DFT results

PBEsol ΔSCF on r2SCAN+rVV10 geometries predicts that a Mo atom (bonded to 2 O and 2 Cl, and to Cu of the surface) of intact adsorbed MoO2Cl2 on bare Cu(100) (coverage 0.99 per nm²) (remark: not checked against measurements; at best metastable, as a reacted form is lower; less sure for a transition metal in a compound) has a core-level Mo 3d5/2 binding-energy shift (relative to Mo bonded to 2 O and 2 Cl in gaseous MoO2Cl2, after adding the adsorbate-free surface's work function) of -4.97 eV.

DFT (r2SCAN) gives C_Si-Ti_Si in β-Si3N4 (charge state -2) (remark: such values missed their lab check; the ground state's spin is unsure) an initial-state N 1s binding-energy shift from the perfect crystal (one atom 3.6 Å from the defect's centre) of -3.41 eV, an initial-state Si 2p binding-energy shift from the perfect crystal (one atom 3.7 Å from the defect's centre) of -1.19 eV, an initial-state Si 2p binding-energy shift from the perfect crystal (one atom 4.0 Å from the defect's centre) of -0.61 eV, an initial-state Si 2p binding-energy shift from the perfect crystal (one atom 4.2 Å from the defect's centre) of -1.92 eV and an initial-state Si 2p binding-energy shift from the perfect crystal (one atom 4.5 Å from the defect's centre) of -1.86 eV.